1. Σ11 (332)[1-10] symmetric tilt grain boundary in rock-salt HfN: r²SCAN (remark: may depend on the cell's size) minimum Hf–Hf separation 2.94 Å, shortest Hf-N contact 2.09 Å, minimum N–N separation 2.61 Å